{"compound": "ZrHfO₄", "space_group": "#2", "system": "Re_Hf, alloy with an ordered atomic arrangement", "method": "DD-RSH-CAM", "maximum stable charge state, q_max [e]": 3, "lowest stable net charge [e]": -3}
{"compound": "CdMg₃Te₄", "space_group": "#215", "system": "Er_Mg, alloy with an ordered atomic arrangement", "method": "DD-RSH-CAM", "remark": "the carriers may be the host's own; this method missed its lab check", "maximum stable charge state, q_max [e]": 1}
{"compound": "Al₃InP₄", "space_group": "#215", "system": "Ba_Al, alloy with an ordered atomic arrangement", "method": "DD-RSH-CAM", "remark": "this method missed its lab check", "maximum stable charge state, q_max [e]": 2, "lowest stable net charge [e]": -1}
{"compound": "ZrSiO₄", "space_group": "#141", "system": "Znᵢ", "method": "r²SCAN with HSE06 band edges", "remark": "a lower state may be missing; a further charge may be stable", "maximum stable charge state, q_max [e]": 2, "lowest stable net charge [e]": 0.00}
{"compound": "zinc blende ZnS", "system": "Ti_Zn", "method": "r²SCAN with HSE06 band edges", "remark": "a further charge may be stable; this method missed its lab check", "maximum stable charge state, q_max [e]": 2, "lowest stable net charge [e]": 0.00}
{"compound": "ZnMgO₂", "space_group": "#26", "system": "Ce_Zn, alloy with an ordered atomic arrangement", "method": "DD-RSH-CAM", "remark": "a further charge may be stable; not checked against measurements", "maximum stable charge state, q_max [e]": 2, "lowest stable net charge [e]": 0.00}
{"compound": "orthorhombic Sb₂Se₃", "space_group": "#62", "system": "Pd_Sb, substitutional on Wyckoff letter c (multiplicity 4), selenium coordination number 5, mean neighbour distance 2.84 Å", "method": "r²SCAN+rVV10 with HSE06 band edges", "maximum stable charge state, q_max [e]": 1, "lowest stable net charge [e]": -3}
{"compound": "Al₃InAs₄", "space_group": "#215", "system": "Arᵢ, alloy with an ordered atomic arrangement", "method": "DD-RSH-CAM", "remark": "the carriers may be the host's own; a lower state may be missing; this method missed its lab check", "maximum stable charge state, q_max [e]": 2, "lowest stable net charge [e]": 0.00}
{"compound": "Al2SbAs", "space_group": "P-4m2", "system": "Sn on Al's site, an ordered alloy", "method": "HSE06 hybrid DFT", "remark": "this method missed its lab check", "maximum stable charge state, q_max [e]": 1, "lowest stable net charge [e]": 0.00}
{"compound": "Al₄Sb₃As", "space_group": "#215", "system": "Zn_Al, alloy with an ordered atomic arrangement", "method": "HSE06 hybrid DFT", "remark": "not checked against measurements", "maximum stable charge state, q_max [e]": 0.00, "lowest stable net charge [e]": -1}
{"compound": "luzonite AlGa₃As₄", "space_group": "#215", "system": "Mo_Al, alloy with an ordered atomic arrangement", "method": "r²SCAN with HSE06 band edges", "remark": "a further charge may be stable", "maximum stable charge state, q_max [e]": 1, "lowest stable net charge [e]": -1}
{"compound": "Zn₄SeS₃", "space_group": "#215", "system": "Mo_Zn, alloy with an ordered atomic arrangement", "method": "HSE06 hybrid DFT", "maximum stable charge state, q_max [e]": 2, "lowest stable net charge [e]": -1}